DFT results

compound	symmetry	functional	line resistivity at 8 nm linewidth and 300 K (square cross-section, r2SCAN with any spin-orbit coupling correction) [μΩ·cm]	Drude relaxation time at 300 K (r2SCAN, with any spin-orbit correction) [fs]	electrical resistivity due to phonon scattering at 77 K in the Ziman approximation, using r2SCAN with any correction for spin-orbit interaction [μΩ·cm]	ħω_p (r2SCAN, incl. any SOC correction) [eV]	phonon-limited (1/ρ)(dρ/dT) at T = 300 K [% per K]	resistivity along the most resistive direction divided by that along the least resistive (r²SCAN, any spin-orbit correction included)
zirconium oxide (Zr3O2)	R-3c	r2SCAN meta-GGA	104.6	27.6	8.61	1.61	0.390	1.38